Simulation summary

Formula	Symmetry	System	Method	Remark	Result
silver nickel aluminum oxide AgNi2AlO4	#121	constrained to the AgZn2AlO4 lattice	GGA-PBEsol	-	theoretical band gap 0.0 eV
ordered Li0.25Na0.75I	#121	-	DFT-LDA	-	hole mass (harmonic mean over directions) 1.153 m_e
Nb6PdAu intermetallic	#200	-	PET-OMAD-S (machine-learned potential)	-	volume 17 Å³ per atom
RbFeF6	R-3m	-	GGA-PBEsol	doubtful	mean electron effective mass 5.63 electron masses
GaPO4	Cmcm	on the lattice of GaVO4	GGA-PBEsol	without LO-TO splitting	highest zone-center phonon frequency 1048 cm⁻¹
SrMgAg2Zn2 intermetallic	#164	-	OFR2	-	formation energy -0.2 eV per atom
ordered Sn0.5Ge1.5O3	#146	0.5 GPa	optB88-vdW	-	volume 14 Å³ per atom
HfNbRh6 intermetallic	#123	-	r²SCAN	-	resistivity from phonons at 300 K (in the basal plane) 8.685 μΩ cm; resistivity from phonons at 300 K (along c) 11.29 μΩ cm; electron-phonon coupling constant λ 0.261; electrons' mean free path at 300 K 11.47 nm
tungsten aluminum selenide WAlSe4	#65	-	vdW-DF-cx	-	density of states within about 0.2 eV of the Fermi level 0.707 states/eV per atom
MgTaIr2 intermetallic	#225	-	r²SCAN	-	density 15.78 g/cm³; mean distance to the nearest neighbour 2.722 Å; lattice constant a 6.285 Å; mean distance from the Ta site to its 8 nearest neighbours 2.722 Å
Ti2CSi MAX phase	-	(0001)-plane biaxial strain: +1%	GGA-PBEsol	-	lowest optical phonon at the zone centre (negative if imaginary) 121.3 cm⁻¹
strontium hafnium selenide	#2	-	AM05	doubtful	mean electron effective mass 0.32 electron masses